Within r2SCAN+rVV10, a 4-atom iron cluster supported on β-Si₃N₄(10-10) bearing 4.5 NH₂ and 4.5 NH per square nanometre (lowest form found, unreacted with the surface) (remark: this method missed its lab check; an atom lies within the surface; rests on an intact structure that is metastable against reacting with the surface) is found to have an E_form per atom (vs. bulk metal) of 2.34 eV, an Eb/n relative to isolated gas-phase atoms (positive = bound) of 2.55 eV and an energy to split into supported clusters of 2 and 2 atoms of 3.23 eV.